Simulation summary

Formula, Symmetry, Functional, Result, lab value
BaO2, #63, DFT-PBEsol, density 4.744 g/cm³; mean distance to the nearest neighbour 1.856 Å; lattice constant a 6.050 Å; lattice constant b 7.594 Å; lattice constant c 5.160 Å; mean distance from the Ba site to its 8 nearest neighbours 2.670 Å, "BaO2 (tetragonal, I4/mmm): density = 5.43 g/cm³"
Ti6CdCu2, #69, DFT-r2SCAN, density 5.996 g/cm³; mean distance to the nearest neighbour 2.742 Å; lattice constant a 4.139 Å; lattice constant b 11.28 Å; lattice constant c 12.50 Å; mean distance from Cd to its 12 nearest neighbours 2.869 Å, -
Fe2NiRu5, #139, DFT-r2SCAN, density 11.37 g/cm³; mean distance to the nearest neighbour 2.535 Å; lattice constant a 3.669 Å; lattice constant c 14.66 Å; mean distance from the Fe site to its 12 nearest neighbours 2.561 Å, -
ordered Mg0.25Cd0.75S0.5Se0.5, #160, DFT-r2SCAN, density 5.769 g/cm³; mean distance to the nearest neighbour 2.737 Å; lattice constant a 3.900 Å; lattice constant c 38.26 Å; mean distance from the Cd site to its 6 nearest neighbours 2.778 Å, -
ordered V2Si0.5Sn0.5C, #187, DFT-r2SCAN, density 6.342 g/cm³; mean distance to the nearest neighbour 2.200 Å; lattice constant a 3.023 Å; lattice constant c 12.39 Å; mean distance from the Si site to its 12 nearest neighbours 2.775 Å, -
Zn5S2Te3, Imm2, DFT-HSE06, density 5.123 g/cm³; mean distance to the nearest neighbour 2.467 Å; lattice constant a 4.145 Å; lattice constant b 20.84 Å; lattice constant c 5.808 Å; mean distance from Zn to its 4 nearest neighbours 2.542 Å, -
ordered HgSe0.2Te0.8, #119, DFT-r2SCAN, density 7.716 g/cm³; mean distance to the nearest neighbour 2.802 Å; lattice constant a 4.607 Å; lattice constant c 32.28 Å; mean distance from the Hg site to its 4 nearest neighbours 2.814 Å, -
VWRhNi, #47, DFT-PBEsol, density 12.67 g/cm³; mean distance to the nearest neighbour 2.611 Å; lattice constant a 3.642 Å; lattice constant b 3.742 Å; lattice constant c 3.811 Å; mean distance from the Ni site to its 12 nearest neighbours 2.639 Å, -
LiTlHfF6, #149, DFT-r2SCAN, density 5.479 g/cm³; mean distance to the nearest neighbour 2.098 Å; lattice constant a 5.395 Å; lattice constant c 6.057 Å; mean distance from the Hf site to its 6 nearest neighbours 2.004 Å, -
Zn2Y, #227, DFT-r2SCAN, density 6.466 g/cm³; mean distance to the nearest neighbour 2.868 Å; lattice constant a 7.671 Å; mean distance from the Zn site to its 6 nearest neighbours 2.712 Å, -
Ti2RhZn, #225, DFT-r2SCAN, density 7.278 g/cm³; mean distance to the nearest neighbour 2.694 Å; lattice constant a 6.223 Å; mean distance from the Ti site to its 8 nearest neighbours 2.694 Å, -
PbCdSe2, #160, DFT-r2SCAN, density 5.911 g/cm³; mean distance to the nearest neighbour 2.750 Å; lattice constant a 4.362 Å; lattice constant c 48.84 Å; mean distance from the Pb site to its 4 nearest neighbours 2.966 Å, -
FeCo4Pd, #156, DFT-r2SCAN, density 9.295 g/cm³; mean distance to the nearest neighbour 2.461 Å; lattice constant a 2.596 Å; lattice constant c 12.18 Å; mean distance from the Pd site to its 12 nearest neighbours 2.626 Å, -
RbMgScCl6, #149, DFT-r2SCAN, density 2.269 g/cm³; mean distance to the nearest neighbour 2.587 Å; lattice constant a 6.506 Å; lattice constant c 7.335 Å; mean distance from the Sc site to its 6 nearest neighbours 2.497 Å, -
ordered SnS0.2Te0.8, #166, DFT-r2SCAN, density 6.168 g/cm³; mean distance to the nearest neighbour 3.107 Å; lattice constant a 4.429 Å; lattice constant c 54.00 Å; mean distance from the Sn site to its 6 nearest neighbours 3.130 Å, -
TiIrRuSn, I-4m2, DFT-r2SCAN, density 12.26 g/cm³; mean distance to the nearest neighbour 2.739 Å; lattice constant a 4.230 Å; lattice constant c 6.962 Å; mean distance from the Ru site to its 12 nearest neighbours 2.823 Å, -